First-principles data

Task: estimate the r2SCAN meta-GGA result for the (102) surface of ScAsS in Pnma, no. 62.
Answer: surface energy per unit area 0.8 J m-2

Task: estimate the a learned potential, in random cells that it relaxed and DFT didn't result for Lu3SiSe2 in Immm, no. 71 (pair: Se Si).
Answer: chemical ordering energy from an ML potential on its own optimized structures, without DFT reoptimization 30 meV/atom